Calculated properties

G0W0 with the Bethe-Salpeter equation (from r²SCAN) run on double perovskite Ba2YSbO6 finished: calculated Eg^opt (G0W0+BSE) = 5.82 eV, lowest direct exciton energy (G0W0+BSE) = 5.82 eV, calculated exciton binding energy Eb accounted for in the optical band gap = 0.51 eV
G0W0 with the Bethe-Salpeter equation (from r²SCAN) run on calcite-type aluminum orthoborate (remark: estimated for the indirect exciton, with the direct one at 8.27 eV) finished: calculated Eg^opt (G0W0+BSE) = 8.14 eV
G0W0 with the Bethe-Salpeter equation (from r²SCAN) run on lithium triborate (space group Pna21) finished: calculated Eg^opt (G0W0+BSE) = 10.53 eV, lowest direct exciton energy (G0W0+BSE) = 10.54 eV, calculated exciton binding energy Eb accounted for in the optical band gap = 0.87 eV
G0W0 with the Bethe-Salpeter equation (from r²SCAN) run on phenakite-type FLiBe finished: calculated Eg^opt (G0W0+BSE) = 11.33 eV, lowest direct exciton energy (G0W0+BSE) = 11.33 eV, calculated exciton binding energy Eb accounted for in the optical band gap = 1.96 eV